Q: What does DFT-r2SCAN give for orthorhombic In8Mg3Ba3 [Immm]?
A: The plasma energy ħω_p along a is 3.1 eV, the plasma frequency along the b axis is 2.5 eV and the plasma energy along the c axis is 3.6 eV.

Task: estimate the DFT-r2SCAN result for inverse perovskite InSc3N.
Answer: plasma frequency 3.0 eV, rms Fermi velocity √⟨v_F²⟩ 0.36 ×10⁶ m/s, Fermi-level density of states g(E_F) summed over spin 0.47 per eV per atom, λ_ep 0.17, λ_tr 0.19 and λ_tr-weighted median phonon energy 29 meV

Q: What does DFT-r2SCAN give for La4As3 [I-43d]?
A: The plasma frequency is 2.2 eV, the rms Fermi velocity √⟨v_F²⟩ is 0.22 ×10⁶ m/s, the Fermi-level density of states g(E_F) summed over spin is 1.12 per eV per atom, the λ_ep is 0.89, the λ_tr is 0.91 and the λ_tr-weighted median phonon energy is 9.7 meV.

Q: What does DFT-PBEsol give for Fe5B2 [Cmmm]?
A: The majority-spin plasma energy is 3.1 eV, the Fermi-level DOS of majority-spin electrons is 0.26 per eV per atom, the e–ph coupling parameter λ_maj of majority-spin electrons is 0.23, the majority-spin transport electron-phonon coupling constant is 0.23, the ω_p for minority-spin electrons is 2.5 eV and the density of states at the Fermi energy in the minority spin channel is 0.31 per eV per atom.

Task: estimate the DFT-r2SCAN result for orthorhombic Pd2As [Cmc21].
Answer: plasma energy ħω_p along a 3.0 eV, plasma frequency along the b axis 3.0 eV and plasma energy along the c axis 2.9 eV

Task: estimate the DFT-r2SCAN result for YNiSi3 [Cmmm].
Answer: plasma energy ħω_p along a 5.0 eV, plasma frequency along the b axis 2.6 eV and plasma energy along the c axis 4.6 eV

Q: What does PBEsol with spin–orbit coupling give for rhombohedral IrCa2Si [R3m]?
A: The plasma frequency is 3.9 eV, the rms Fermi velocity √⟨v_F²⟩ is 0.44 ×10⁶ m/s, the ħω_ln is 10 meV, the ħω̄_2 is 17 meV, the λ⟨ω²⟩ is 180 meV² and the phonon energy ħω where cumulative λ(ω) reaches λ/2 is 7.8 meV.

Q: What does DFT-r2SCAN give for tetragonal Ag2Sc [I4/mmm]?
A: The plasma frequency is 4.4 eV, the rms Fermi velocity √⟨v_F²⟩ is 0.62 ×10⁶ m/s, the Fermi-level density of states g(E_F) summed over spin is 0.36 per eV per atom, the λ_ep is 0.15, the λ_tr is 0.16 and the λ_tr-weighted median phonon energy is 14 meV.

Task: estimate the DFT-r2SCAN result for Zr3O [R-3c].
Answer: plasma frequency 2.1 eV, rms Fermi velocity √⟨v_F²⟩ 0.31 ×10⁶ m/s, Fermi-level density of states g(E_F) summed over spin 0.32 per eV per atom, λ_ep 0.22, λ_tr 0.23 and λ_tr-weighted median phonon energy 19 meV

Q: What does DFT-r2SCAN give for tetragonal Rh5Sc3B2 [P4/mbm]?
A: The plasma frequency is 3.7 eV, the rms Fermi velocity √⟨v_F²⟩ is 0.45 ×10⁶ m/s, the ħω_ln is 23 meV, the ħω̄_2 is 32 meV, the λ⟨ω²⟩ is 240 meV² and the phonon energy ħω where cumulative λ(ω) reaches λ/2 is 21 meV.

Task: estimate the DFT-r2SCAN result for Sc3Ru2Pd [P4/mmm].
Answer: plasma energy ħω_p along a 4.7 eV and plasma energy along the c axis 5.0 eV

Task: estimate the DFT-r2SCAN result for orthorhombic In2NiCa [Cmcm].
Answer: plasma energy ħω_p along a 4.7 eV, plasma frequency along the b axis 3.7 eV and plasma energy along the c axis 5.5 eV